[DD-r2SCAN] w-aluminum nitride, substitutional carbon on the nitrogen site adjacent to a missing aluminum atom, net spin 0 μB at charge +2 and 1 μB at charge +1 (remark: it has rearranged away from the named sites; the same atoms are lower as another defect; one charge is never the lowest (negative U); an unsure charge correction; such values missed their lab check): emission width at 0 K (electron capture at charge +2) = 0.62 eV, emission width at 0 K (hole capture at charge +1) = 0.64 eV
[DD-r2SCAN] 4H-silicon carbide, substitutional scandium on the silicon site adjacent to substitutional scandium on the silicon site, on the quasi-cubic site of Si and the quasi-cubic site of Si, net spin 1 μB at charge -1 and 0 μB at charge -2 (remark: the pair isn't bound at some charges; such values missed their lab check): emission width at 0 K (electron capture at charge -1) = 0.40 eV, emission width at 0 K (hole capture at charge -2) = 0.36 eV